Calculated properties

## EuSc2Te4 in P2/m, monoclinic
r2SCAN+rVV10 results
magnetic moment per atom: 1.0 μB per atom

## UPtIn in P$\bar{6}$2m, No. 189
r2SCAN results
density of states at the Fermi level with spin-orbit coupling: 0.82 per eV per atom

## Sr$_2$TiVO$_6$ in C2/m, No. 12
r2SCAN+U results
antiferromagnetic transition temperature: 6.3 K
molecular-field ordering temperature: 10 K
Curie–Weiss θ: -17 K

## TlAg2RhCl8 in P2/m, monoclinic
r2SCAN+rVV10 shifted to the HSE06 gap results
theoretical absorption onset relative to the band gap: 0.76 eV
optical absorption edge at 10 μm⁻¹ (direct transitions only): 2.21 eV
absorption coefficient at 589 nm from direct transitions: 2.3 per μm
η$_{max}$ of an ideal 0.5 μm thick solar cell (direct transitions only): 15.1 %